Simulation summary

| Crystal | Space group | System | Method | Result |
|---|---|---|---|---|
| ZnCoRh2Sc4 | R-3m | point defect La_Sc (next to 1 Co, 4 Rh, 6 Sc and 3 Zn), 1 in 16 | HSE06 hybrid DFT | near-Fermi-level density of states (DOS, window half-width ≈ 0.4 eV) 0.405 states/eV per atom |
| Sn3Pd2RhYLa2 | Amm2 | - | optB86b-vdW | near-Fermi-level density of states (DOS, window half-width ≈ 0.2 eV) 0.486 states/eV per atom |